Calculated properties

* Bi2GaS4Cl (space group C2/m): r²SCAN+rVV10 shifted to the HSE06 gap n(589 nm) nearly ⊥ ab 3.15, refractive index at 589 nm in a direction 6° from the a axis 3.40, refractive index along the b axis at 589 nm 3.46
* Sr4CeTh3P8 (space group R-3m, #166): r²SCAN+rVV10 shifted to the HSE06 gap no(589 nm) 3.25, refractive index nc at 589 nm 3.08
* C12H11N3O3 (space group P-1, #2): r²SCAN+rVV10 shifted to the HSE06 gap refractive index at 589 nm in a direction 46° from the a axis 1.60, refractive index at 33° from [001] at a wavelength of 589 nm 1.87, n(589 nm) at 32° from the b axis 2.20
* La3CrTi3O12 (space group P1): r²SCAN+U shifted to the HSE06 gap refractive index n for 589 nm light polarised nearly perpendicular to (010) 2.31, refractive index at 15° from [001] at a wavelength of 589 nm 2.33, refractive index at 589 nm in a direction 16° from the a axis 2.33
* Ga4GeSb2Te (space group I-42m): r²SCAN+rVV10 shifted to the HSE06 gap no(589 nm) 4.86, refractive index nc at 589 nm 4.84
* ErTmO2(CN2) (space group P3m1, #156): r²SCAN shifted to the HSE06 gap no(589 nm) 1.85, refractive index nc at 589 nm 2.22
* Fe2TiO5 (space group C2/c): r²SCAN+U shifted to the HSE06 gap refractive index nc at 589 nm 2.41, refractive index along a* (λ = 589 nm) 2.50, refractive index along the b axis at 589 nm 2.53; vs experiment: Fe2TiO5 (pseudobrookite, Cmcm): refractive index 2.39 (at 589 nm)
* BiCdO2I (space group P21/m): r²SCAN shifted to the HSE06 gap+SOC refractive index along the b axis at 589 nm 2.40, refractive index at 589 nm in a direction 45° from the a axis 2.44, refractive index at 36° from [001] at a wavelength of 589 nm 2.54
* Sr2MnNbO6 (space group I4/mmm): r²SCAN+U shifted to the HSE06 gap no(589 nm) 2.24, refractive index nc at 589 nm 2.09
* BaBiGaO4 (space group P21/m): r²SCAN shifted to the HSE06 gap refractive index along the b axis at 589 nm 1.96, refractive index at 589 nm in a direction 32° from the a axis 1.98, refractive index at 57° from [001] at a wavelength of 589 nm 2.01
* CsC2N7O6 (space group P-1, #2): r²SCAN shifted to the HSE06 gap refractive index at 46° from [001] at a wavelength of 589 nm 1.65, n(589 nm) at 24° from the b axis 1.69, refractive index at 589 nm in a direction 47° from the a axis 1.80
* Cs5IO6 (space group C2/m): r²SCAN shifted to the HSE06 gap refractive index at 589 nm in a direction 8° from the a axis 1.80, refractive index along the b axis at 589 nm 1.81, n(589 nm) nearly ⊥ ab 1.83
* Ba6Lu2W3O18 (space group R-3m): r²SCAN shifted to the HSE06 gap no(589 nm) 2.16, refractive index nc at 589 nm 2.12
* SrMoO3(SeO3) (space group P-1, #2): r²SCAN shifted to the HSE06 gap refractive index at 34° from [001] at a wavelength of 589 nm 2.02, refractive index at 589 nm in a direction 48° from the a axis 2.06, n(589 nm) at 17° from the b axis 2.18
* AgPSe2 (space group P212121): r²SCAN+rVV10 shifted to the HSE06 gap a-axis refractive index at 589 nm 3.03, refractive index along the b axis at 589 nm 3.12, refractive index nc at 589 nm 3.53
* PaV3O6 (space group R3, #146): r²SCAN+U shifted to the HSE06 gap no(589 nm) 2.84, refractive index nc at 589 nm 2.18